DFT results

DD-PBE0 on HSE06 geometries gives the complex formed by a lanthanum-for-aluminum substitution and a calcium-for-aluminum substitution (La_Al–Ca_Al) in alpha-Al2O3 (charge 0, spin 1/2, about C1 symmetry, nucleus: Ca with 6 O at 2.03 to 2.47 Å, part of the defect, 2.47 Å from the atom with the most spin) a quadrupole coupling constant e²qQ/h of ⁴³Ca of -6.16 MHz and a site spin magnetisation (Voronoi-cell integration) of -0.005 electrons. transition-state theory with Eckart tunneling on ωB97M-V//ωB97X-D3(BJ) gives the gas-phase ligand exchange TaHI4 + AlH3 → TaH2I3 + AlH2I (remark: not checked against measurements; in ωB97M-V at 300 °C it's limited by collisions, so only an upper bound; overstated, as the saddle lies below the reactants) a common logarithm of the high-pressure limiting rate coefficient in cm³ molecule⁻¹ s⁻¹ at 100 °C of -9.4, a common logarithm of the high-pressure limiting rate coefficient in cm³ molecule⁻¹ s⁻¹ at 200 °C of -9.3, a common logarithm of the high-pressure limiting rate coefficient in cm³ molecule⁻¹ s⁻¹ at 300 °C of -9.3 and a common logarithm of the high-pressure limiting rate coefficient in cm³ molecule⁻¹ s⁻¹ at 400 °C of -9.3. r2SCAN gives an O atom (bonded to 2 In and 1 Ga at 1.87 to 2.12 Å) in non-crystalline In-Ga oxide of metal composition In:Ga = 1:1 (defect-free, melt-quenched sample 5) (remark: such values missed their lab check; a learned potential made the glass) a C_Q(¹⁷O) of 6.10 MHz and an EFG tensor asymmetry of 0.47. HISS predicts that H_i near the interface between amorphous SiO2 and β-Ga2O3(010) (site in a-SiO2 at 1.6 Å from interface no. 2, bound to 1 O in the +1 state and to 1 Ga in the -1 state) (remark: one site in one model; includes a wider rearrangement of the stack; its depth differs with its charge; the same calculation in HSE06 missed its lab check) has a (+1/-1) charge transition level above the VBM of β-Ga2O3 of 4.02 eV.